Computed values

Cu2FeAsO6 (P1); r2SCAN+U; electrons per atom (filled shells, Cu 3d) 9.2; band centre from the valence band top (filled shells, Cu 3d) -3.54 eV; electrons per atom (filled shells, Fe 3d) 5.7; band centre from the valence band top (filled shells, Fe 3d) -6.27 eV; electrons per atom (filled shells, As 4s) 0.7; band centre from the valence band top (filled shells, As 4s) -10.18 eV
orthorhombic chromium phosphate (CrPO4) (Pnma); r2SCAN+U; electrons per atom (filled shells, Cr 3d) 4.0; band centre from the valence band top (filled shells, Cr 3d) -2.47 eV; electrons per atom (filled shells, P 3p) 1.0; band centre from the valence band top (filled shells, P 3p) -6.05 eV; electrons per atom (filled shells, O 2p) 5.0; band centre from the valence band top (filled shells, O 2p) -3.89 eV
AgMg(SO4)2 (C2/m); r2SCAN meta-GGA; electrons per atom (filled shells, Ag 4d) 9.4; band centre from the valence band top (filled shells, Ag 4d) -2.67 eV; electrons per atom (filled shells, S 3p) 1.2; band centre from the valence band top (filled shells, S 3p) -6.74 eV; electrons per atom (filled shells, O 2p) 4.9; band centre from the valence band top (filled shells, O 2p) -3.53 eV
triclinic C32H28Cl2CuN4O2 (P-1); r2SCAN+rVV10; electrons per atom (filled shells, C 2p) 2.7; band centre from the valence band top (filled shells, C 2p) -5.24 eV; electrons per atom (filled shells, O 2p) 4.6; band centre from the valence band top (filled shells, O 2p) -4.26 eV; electrons per atom (filled shells, Cl 3p) 5.6; band centre from the valence band top (filled shells, Cl 3p) -1.76 eV
tetragonal Ga3Cu4La2Ge (P-4m2); r2SCAN meta-GGA; electrons per atom (filled shells, La 5d) 2.2; band centre from the Fermi level (filled shells, La 5d) -2.40 eV; electrons per atom (filled shells, La 4f) 0.2; band centre from the Fermi level (filled shells, La 4f) -1.77 eV; electrons per atom (filled shells, Cu 3d) 9.7; band centre from the Fermi level (filled shells, Cu 3d) -3.29 eV
tetragonal NiFe2Cr (I-4m2); r2SCAN meta-GGA; electrons per atom (filled shells, Cr 3d) 5.1; band centre from the Fermi level (filled shells, Cr 3d) -2.81 eV; electrons per atom (filled shells, Fe 3d) 6.7; band centre from the Fermi level (filled shells, Fe 3d) -3.19 eV; electrons per atom (filled shells, Ni 3d) 8.8; band centre from the Fermi level (filled shells, Ni 3d) -2.46 eV
orthorhombic Ir6TiMg5 (Immm); r2SCAN meta-GGA; electrons per atom (filled shells, Ti 3d) 2.8; band centre from the Fermi level (filled shells, Ti 3d) -2.72 eV; electrons per atom (filled shells, Ir 5d) 8.4; band centre from the Fermi level (filled shells, Ir 5d) -2.27 eV
rhombohedral MnCr3Nb2 (R-3m); r2SCAN meta-GGA; electrons per atom (filled shells, Nb 4d) 4.2; band centre from the Fermi level (filled shells, Nb 4d) -2.21 eV; electrons per atom (filled shells, Cr 3d) 5.2; band centre from the Fermi level (filled shells, Cr 3d) -2.00 eV; electrons per atom (filled shells, Mn 3d) 5.7; band centre from the Fermi level (filled shells, Mn 3d) -2.41 eV